| Compound | Space group | Functional | Remark | SiO₂–GeO₂ mixing energy (P6222 endmembers as reference) [meV atom⁻¹] |
|---|---|---|---|---|
| orthorhombic Si₂GeO₆ | #21 | DFT-PBEsol | doubtful: the cell and its end members may not have kept one structure | 3.324 |